Simulation summary

[harmonic transition-state theory on optB88-vdW//rev-vdW-DF2] reaction Ta(NH3)Cp(CO)2* → Ta(NH3)Cp(CO)* + CO* on N-terminated ε-TaN(10-11) (remark: the same calculation in rev-vdW-DF2 missed its lab check on barriers; a bond is so stretched that an adsorbate may be little more than its pieces; a pose with a barely broken bond is lower; the barrier may be far too high, as the path may not begin at the reactant's lowest pose; an earlier saddle may be higher): log10(k_1/s⁻¹), forward step, T = 200 °C = 10.4, log10(k_1/s⁻¹), forward step, T = 300 °C = 10.8, log10(k_1/s⁻¹), forward step, T = 400 °C = 11.1
[LAK on r2SCAN geometries] a-InGaZnO4 (cooling rate 270 K/ps), O atom (bonded to 2 In, 1 Ga and 1 Zn; 2.80 Å from the defect) at an O vacancy holding one H (charge -1; as H on metal; the missing O was bonded to 2 In and 2 Zn; nearest metals Zn at 1.9 Å, In at 2.0 Å, In at 2.5 Å, Zn at 2.8 Å and In at 3.5 Å) (remark: such values missed their lab check; a learned potential made the glass; metals trap two of the electrons, and in HSE06 such forms are almost never as stable as charge +1; includes a lasting rearrangement of the glass; the sign means little, as η is near 1): ¹⁷O QCC (C_Q) = 2.38 MHz
[r2SCAN] a-In-Ga-O (cation ratio In:Ga = 1:2), O atom (bonded to 2 In and 2 Ga; to 2 In and 1 Ga without the defect; 3.97 Å from the defect) at interstitial H (charge -1; as a hydroxyl; nearest metals Ga at 2.5 Å, In at 2.6 Å, Ga at 2.7 Å, In at 2.7 Å and In at 3.5 Å) (remark: such values missed their lab check; a learned potential made the glass; metals trap two of the electrons, and in HSE06 such forms are almost never as stable as charge +1; includes a lasting rearrangement of the glass): ¹⁷O QCC (C_Q) = 3.48 MHz, EFG asymmetry parameter η = 0.61
[rev-vdW-DF2] H adatom on Mo(110) precovered with 9.1 H atoms per nm², 1.75 nm² of surface per periodic cell (remark: this method missed its lab check on clean surfaces): formation energy w.r.t. H2 gas = -0.75 eV
[r2SCAN] Nb (space group Im-3m), Si migration by the vacancy mechanism, path: the lowest for long-range travel, on Nb's site, paired with a vacancy of Nb (remark: an unconfirmed saddle; the same calculation in PBEsol missed its lab check): lowest eigenvalue of the saddle-point elastic dipole tensor relative to the orientation-averaged ground state (positive for lattice expansion) = 1.8 eV, middle principal value of the elastic dipole difference between the transition state and the orientational average of the ground state, positive for expansion = 3.3 eV, maximum eigenvalue of the elastic dipole difference P_saddle − ⟨P_gs⟩, with ⟨ ⟩ the average over orientations (positive = expansive) = 3.3 eV
[HSE06] B-Nb2O5, Sb dopant on a Nb site (Sb_{Nb}) (remark: this charge state isn't settled): nearest-neighbour Sb–O distance, charge state -2 = 1.97 Å, off-center distance of the Sb dopant, charge state -2 = 0.11 Å
[r2SCAN] diamond cubic Si (space group Fd-3m), Al on Si's site next to interstitial F, charge 0, C1 symmetry, atom: the defect's F, with 1 Si and 1 Al as neighbours: on-site IFC along the stiffest principal axis (rest of the lattice fixed) = 29.1 eV/Å², second-largest eigenvalue of the single-atom Hessian (all other atoms frozen) = 0.96 eV/Å², on-site IFC (softest axis, other atoms fixed) = 0.82 eV/Å²
[optB86b-vdW] parallel bilayer of CdI2-type CaCl2 on InSe in AbbA CaB stacking, stacking notation starts at the bottom, capitals mark anions, common in-plane lattice imposed on the layers (remark: not checked against measurements): potential step (top vacuum minus bottom vacuum) = 56.4 mV, interlayer shear mode frequency in the rigid-layer approximation = 19.0 cm^-1, interlayer breathing mode frequency in the rigid-layer approximation = 31.7 cm^-1
[B2GP-PLYP-D3(BJ)//ωB97X-D3(BJ)] gas-phase dissociative electron attachment e⁻ + TiCl3(NHMe) → TiCl3 + NHMe⁻ (remark: not checked against measurements): thermochemical threshold at 0 K = 3.10 eV
[LAK] La-Al compound La3Al (space group No. 221), relaxed using the r2SCAN functional (remark: the lattice has imaginary phonons at 295 K in one or more functionals): ballistic conductance per unit area across the (001) plane = 0.596 ×10¹⁵ S/m², ballistic conductance per unit area across the (110) plane = 0.623 ×10¹⁵ S/m², ballistic conductance per unit area across the (111) plane = 0.629 ×10¹⁵ S/m²
[r2SCAN with half a core hole] amorphous In-Ga-Zn oxide (In:Ga:Zn = 5:1:6), mean spectrum of 8 random O atoms, defect-free, quenched sample 4, 1 eV broadening, energy scale calibrated to ZnO's measured peak (remark: not checked against measurements; a learned potential made the glass): cross-section at the top of the only O K-edge NEXAFS peak = 0.99 Mb
[LAK with a full core hole on r2SCAN geometries] amorphous In-Ga-Zn oxide (In:Ga:Zn = 1:2:1), O atom (neighbours Ga at 1.82 Å (which has 4 O), Ga at 1.84 Å (5 O), Zn at 2.05 Å (5 O)), defect-free, quenched sample 3, 1 eV broadening, energy scale calibrated to ZnO's measured peak (remark: not checked against measurements; a learned potential made the glass): O K-edge absorption cross section at the 1st of 3 peaks = 1.18 Mb, maximum cross-section σ_max of O K-edge absorption peak 2 of 3 = 0.83 Mb, O K-edge absorption cross section at the 3rd of 3 peaks = 0.48 Mb
[rev-vdW-DF2] Ru(EtCp) adsorbed on Al-terminated RuAl(100): minimum adsorbate–surface Ru–Al distance = 2.50 Å, shortest adsorbate-surface Ru-Ru bond length = 2.94 Å, longest carbon-carbon bond length in the adsorbate = 1.53 Å, d_max(Ru-C) within the adsorbate = 2.27 Å
[r2SCAN + spin-orbit coupling + Boltzmann transport with a constant mean free path] thallium palladium selenide Tl2PdSe2 (space group No. 55), at the r2SCAN equilibrium geometry, lattice constants ordered c < a < b (remark: the same calculation in r2SCAN missed its lab check; without dispersion, so weakly bound layers or chains may lie too far apart; its Fermi surface is small, so slight doping could change this greatly; it has a gap, or nearly one, in some functional, so may be no metal; so anisotropic that a polycrystal's value can lie far from the mean): ordinary low-field Hall coefficient R_H for B ∥ a at 295 K (negative for electrons) = -85.8 ×10⁻¹⁰ m³/C, ordinary low-field Hall coefficient R_H for B ∥ b at 295 K (negative for electrons) = -622 ×10⁻¹⁰ m³/C, ordinary weak-field Hall coefficient at 295 K with the field along the c axis (negative for electron-like carriers) = -112 ×10⁻¹⁰ m³/C, ordinary ⟨R_H⟩ (295 K, B → 0, orientation average) = -273 ×10⁻¹⁰ m³/C
[PBEsol] wurtzite-structure AlN containing 4.17 at.% lithium and 4.17 at.% tantalum relative to total cations, unstressed, disorder represented by a single Al44Li2Ta2N48 quasirandom cell (remark: the same calculation in r2SCAN+rVV10 missed its lab check): in-plane optical dielectric constant (perpendicular to c) = 4.76, ε∞ (E ∥ c) = 5.07
[HSE06 on r2SCAN geometries] a-Ga-Zn-O (cation ratio Ga:Zn = 2:1), O atom (bonded to 2 Ga and 1 Zn at 1.83 to 1.99 Å) (the lower in coupling of 2 such), no defects, quench #1 (remark: such values missed their lab check; a learned potential made the glass; the sign means little, as η is near 1): ¹⁷O QCC (C_Q) = -5.02 MHz